According to HSE06//r²SCAN+rVV10, the removal of one surface atom as HfBr4(g) on bare m-HfO2(001) + 11.4 HBr(ads)/nm² in a rearranged geometry (lateral cell area of 1.05 nm²) (remark: not checked against measurements; a rebuilt layer, which a real surface needn't reach; an upper bound) has a removal energy (at the easiest site found, with any ligands taken from the surface) of 1.29 eV. At the r²SCAN-D4//ωB97X-D3(BJ) level, the gas-phase ligand-exchange reaction HfH2Cl2 + SiH4 → HfH3Cl + SiH3Cl (remark: not checked against measurements) shows a reaction enthalpy at 298 K of 137.9 kJ/mol. At the RPBE//r²SCAN+rVV10 level, the reaction O-WF5* + N2H4 → O-WF4(NHNH2)* + HF (co-reactant's ligand exchange; following O-H* + WF6 → O-WF5* + HF; the grafted W is bonded to one O of the surface) on OH-terminated α-cristobalite SiO2(101), 4.9 single SiOH/nm² (1.63 nm² slab cell) (remark: not checked against measurements) shows an adsorption energy before reaction (negative if bound) of -0.17 eV, a reaction energy (from the separated reactants to the separated products) of 1.21 eV, a reaction energy (from the separated reactants to the separated products, at the best site found) of 0.28 eV, a reaction energy (from the separated reactants to the adsorbed products, before desorption) of 1.28 eV and a desorption energy of the gaseous product of -0.07 eV. According to DD-r²SCAN + one-dimensional multiphonon theory with HSE06 coupling, In on Ge's site next to a vacancy of Ge in diamond-cubic Ge (Fd-3m) (net spin 1 μB at charge -2 and 0 μB at charge -3) (remark: it has rearranged away from the named sites; depends on the cell's size; other routes probably dominate; such values missed their lab check badly, and real capture can be far faster) has a direct multiphonon capture cross-section at 300 K (electron capture at charge -2) of 5.3e-21 cm². At the PBEsol ΔSCF on r²SCAN+rVV10 geometries level, a Cl atom (in Cl5Mo; bonded to Mo; accepting an H bond from O; one of 5 alike) of reacted MoCl5 (turned into Cl5HMoO (with OH from the slab, with no bond to the surface)) on hydroxyl-terminated α-Al2O3(0001) at a bridging OH coverage of 15.3 nm⁻² (0.73 nm⁻² coverage) (remark: not checked against measurements; other products may be lower) shows a core-level Cl 2p3/2 binding-energy shift (relative to Cl bonded to H in gaseous HCl) of -4.82 eV. According to ωB97M-V/SMD//B3LYP-D4, the aqueous wet-etch step in which two HF together break the Si-O bond of the SiO2 model Si(OSiH3)(OH)2-OH (microsolvated by 3 additional H2O, c(preassociated etchant) = 1 mol/L, associative path) (remark: this method missed its lab check) has a Gibbs energy of the third transition state relative to the separated reactants (Si-O breaks and H transfer, 25 °C) of 29.8 kJ/mol and a Gibbs energy of the product complex relative to the separated reactants (25 °C) of -2.0 kJ/mol. According to HSE, La_Zr–La_Zr in zircon (ZrSiO4) (charge -1, spin 1/2, about Cs symmetry, nucleus: Zr with 8 O at 2.08 to 2.32 Å, 4.53 Å from the atom with the most spin) has a quadrupole coupling eQVzz/h of ⁹¹Zr of -22.3 MHz, a field-gradient asymmetry η of 0.25, a net spin on the atom (in its Voronoi cell) of -0.005 electrons, a net p spin on the atom (in its PAW sphere) of 0.001 electrons and a net d spin on the atom (in its PAW sphere) of -0.006 electrons. At the r²SCAN+rVV10 level, SiH3(NMe2) adsorbed on β-Si3N4(10-10) with 4.5 NH2 and 4.5 NH per nm² (adsorbed as the whole molecule, 0.76 per square nanometre) (remark: not checked against measurements) shows an adsorption energy (negative if bound) of -0.53 eV.